DFT results

In2NCl (space group P3m1, #156) | r2SCAN (remark: doubtful: it includes the strain energy of another functional's geometry) | heat of formation -0.2 eV per atom
KCoAsO4 (space group R-3, #148) | PBE+U | heat of formation -1.8 eV per atom